{"compound": "Na2SnSe3", "space_group": "P21/c", "method": "r²SCAN+rVV10", "density [g/cm^3]": 4.07, "energy above the convex hull of competing phases [meV/atom]": 28, "E_coh per atom [eV atom⁻¹]": 3.23, "measured": "Na2SnSe3 (monoclinic): density = 3.92 g/cm³ (experimental density)"}
{"compound": "CoScTe", "space_group": "F-43m", "method": "DFT-r2SCAN", "density [g/cm^3]": 7.05, "energy above the convex hull of competing phases [meV/atom]": 148, "E_coh per atom [eV atom⁻¹]": 4.45}
{"compound": "tetragonal Al5FeIr4", "space_group": "P4/mmm", "method": "DFT-r2SCAN", "density [g/cm^3]": 12.26, "energy above the convex hull of competing phases [meV/atom]": 21, "E_coh per atom [eV atom⁻¹]": 6.00, "density of states at the Fermi energy [per eV per atom]": 0.15}
{"compound": "trigonal Ir2O6Sc", "space_group": "P-31m", "method": "DFT-r2SCAN", "density [g/cm^3]": 8.56, "energy above the convex hull of competing phases [meV/atom]": 110, "E_coh per atom [eV atom⁻¹]": 5.52, "density of states at the Fermi energy [per eV per atom]": 0.45}
{"compound": "tetragonal N4Ti4V", "space_group": "I4/m", "method": "DFT-r2SCAN", "density [g/cm^3]": 5.35, "energy above the convex hull of competing phases [meV/atom]": 25, "E_coh per atom [eV atom⁻¹]": 6.45, "density of states at the Fermi energy [per eV per atom]": 0.35}
{"compound": "hexagonal K6MgTe4", "space_group": "P63mc", "method": "r²SCAN+rVV10", "density [g/cm^3]": 2.95, "energy above the convex hull of competing phases [meV/atom]": -27, "E_coh per atom [eV atom⁻¹]": 2.82}
{"compound": "rhombohedral CaGeTe2", "space_group": "R-3m", "method": "r²SCAN+rVV10", "density [g/cm^3]": 5.19, "energy above the convex hull of competing phases [meV/atom]": 101, "E_coh per atom [eV atom⁻¹]": 3.72}
{"compound": "tetragonal Ba4Mo3O10", "space_group": "I4/mmm", "method": "r²SCAN+U", "density [g/cm^3]": 6.67, "energy above the convex hull of competing phases [meV/atom]": 11}
{"compound": "cubic Hf2Mn", "space_group": "Fd-3m", "method": "DFT-r2SCAN", "density [g/cm^3]": 11.91, "energy above the convex hull of competing phases [meV/atom]": 37, "E_coh per atom [eV atom⁻¹]": 5.38, "density of states at the Fermi energy [per eV per atom]": 0.71}
{"compound": "TbCuSi2", "space_group": "Cmcm", "method": "DFT-r2SCAN", "density [g/cm^3]": 6.87, "energy above the convex hull of competing phases [meV/atom]": 32, "density of states at the Fermi energy [per eV per atom]": 0.19}
{"compound": "RbScHBP2O9", "space_group": "P-1", "method": "DFT-r2SCAN", "density [g/cm^3]": 3.11, "energy above the convex hull of competing phases [meV/atom]": -6, "E_coh per atom [eV atom⁻¹]": 5.70}
{"compound": "rhombohedral CaLa2O", "space_group": "R-3m", "system": "no spin", "method": "DFT-r2SCAN", "density [g/cm^3]": 4.60, "E_coh per atom [eV atom⁻¹]": 4.58, "density of states at the Fermi energy [per eV per atom]": 0.95}
{"compound": "cubic CV", "method": "DFT-r2SCAN", "density [g/cm^3]": 5.87, "energy above the convex hull of competing phases [meV/atom]": 72, "E_coh per atom [eV atom⁻¹]": 6.68, "density of states at the Fermi energy [per eV per atom]": 0.54, "measured": "density = 5.77 g/cm³ (face-centred cubic), cohesive energy = 6.865 eV per atom (NaCl-type)"}
{"compound": "tetragonal MnPt2Sc", "space_group": "P4/mmm", "method": "DFT-r2SCAN", "density [g/cm^3]": 12.77, "energy above the convex hull of competing phases [meV/atom]": -8, "E_coh per atom [eV atom⁻¹]": 5.70, "density of states at the Fermi energy [per eV per atom]": 0.30}
{"compound": "Ba2Ca2As2O", "space_group": "I4/mmm", "method": "r²SCAN+rVV10", "density [g/cm^3]": 4.65, "energy above the convex hull of competing phases [meV/atom]": -70, "E_coh per atom [eV atom⁻¹]": 4.55}
{"compound": "monoclinic AlIn2PS3", "space_group": "Cm", "method": "r²SCAN+rVV10", "density [g/cm^3]": 3.64, "energy above the convex hull of competing phases [meV/atom]": 88, "E_coh per atom [eV atom⁻¹]": 3.85}
{"compound": "Ca3Hf2O7", "space_group": "Ccce", "method": "DFT-r2SCAN", "density [g/cm^3]": 6.06, "energy above the convex hull of competing phases [meV/atom]": 78, "E_coh per atom [eV atom⁻¹]": 6.74}
{"compound": "MgGaAlS4", "space_group": "I-4", "method": "DFT-r2SCAN", "density [g/cm^3]": 2.67, "energy above the convex hull of competing phases [meV/atom]": 8, "E_coh per atom [eV atom⁻¹]": 4.09}
{"compound": "orthorhombic AsGaSe3", "space_group": "Cmc21", "method": "rev-vdW-DF2", "density [g/cm^3]": 5.51, "energy above the convex hull of competing phases [meV/atom]": 59}
{"compound": "Co2Ni6Cu3", "space_group": "R-3m", "method": "DFT-r2SCAN", "density [g/cm^3]": 9.27, "energy above the convex hull of competing phases [meV/atom]": 34, "E_coh per atom [eV atom⁻¹]": 4.44, "density of states at the Fermi energy [per eV per atom]": 0.77}
{"compound": "cubic Cd4Se3Te", "space_group": "P-43m", "method": "r²SCAN+rVV10", "density [g/cm^3]": 5.66, "energy above the convex hull of competing phases [meV/atom]": 11, "E_coh per atom [eV atom⁻¹]": 2.65}
{"compound": "zinc-blende CdS", "space_group": "F-43m", "method": "DFT-r2SCAN", "density [g/cm^3]": 4.72, "energy above the convex hull of competing phases [meV/atom]": -414, "E_coh per atom [eV atom⁻¹]": 2.82, "measured": "density = 4.82 g/cm³ (cubic); CdS (P63mc): cohesive energy = 131.6 kcal/mol"}
{"compound": "hexagonal B2Mn", "space_group": "P6/mmm", "method": "DFT-PBEsol", "density [g/cm^3]": 5.72, "energy above the convex hull of competing phases [meV/atom]": 93, "density of states at the Fermi energy [per eV per atom]": 0.17, "measured": "density = 5.3 g/cm³"}
{"compound": "orthorhombic Ba2N2Ni3", "space_group": "Aea2", "method": "DFT-r2SCAN", "density [g/cm^3]": 5.90, "energy above the convex hull of competing phases [meV/atom]": 18, "E_coh per atom [eV atom⁻¹]": 4.44, "density of states at the Fermi energy [per eV per atom]": 0.37}
{"compound": "InSnAs", "space_group": "Imm2", "method": "r²SCAN+rVV10", "density [g/cm^3]": 5.61, "energy above the convex hull of competing phases [meV/atom]": 63, "E_coh per atom [eV atom⁻¹]": 3.24, "density of states at the Fermi energy [per eV per atom]": 0.00}
{"compound": "cubic SiSnV6", "space_group": "Pm-3", "method": "DFT-PBEsol", "density [g/cm^3]": 6.88, "energy above the convex hull of competing phases [meV/atom]": 23, "density of states at the Fermi energy [per eV per atom]": 1.62}
{"compound": "La2Pt8B", "space_group": "Amm2", "method": "DFT-r2SCAN", "density [g/cm^3]": 15.55, "energy above the convex hull of competing phases [meV/atom]": -13, "E_coh per atom [eV atom⁻¹]": 6.32, "density of states at the Fermi energy [per eV per atom]": 0.31}
{"compound": "orthorhombic GeTi", "space_group": "Pnma", "method": "DFT-r2SCAN", "density [g/cm^3]": 6.28, "energy above the convex hull of competing phases [meV/atom]": 35, "E_coh per atom [eV atom⁻¹]": 4.91, "density of states at the Fermi energy [per eV per atom]": 0.22, "measured": "GeTi (orthorhombic, Pmm2): density = 5.86 g/cm³"}
{"compound": "trigonal IrO6Sc2", "space_group": "P321", "method": "DFT-r2SCAN", "density [g/cm^3]": 5.97, "energy above the convex hull of competing phases [meV/atom]": 25, "E_coh per atom [eV atom⁻¹]": 6.02}
{"compound": "rhombohedral Sb2Se3", "method": "r²SCAN+rVV10", "density [g/cm^3]": 5.87, "energy above the convex hull of competing phases [meV/atom]": 17, "E_coh per atom [eV atom⁻¹]": 3.01, "measured": "Sb2Se3 (Pnma): density = 5.81 g/cm³ (300 K), cohesive energy = 2.82 eV per atom (heats of formation)"}
{"compound": "tetragonal Ba2MoNpO6", "space_group": "I4/m", "method": "r²SCAN+U", "density [g/cm^3]": 7.67, "energy above the convex hull of competing phases [meV/atom]": -4}
{"compound": "Tl-1212 CaCu2O7Sr2Tl", "method": "DFT-r2SCAN", "density [g/cm^3]": 6.46, "E_coh per atom [eV atom⁻¹]": 4.61, "density of states at the Fermi energy [per eV per atom]": 0.15}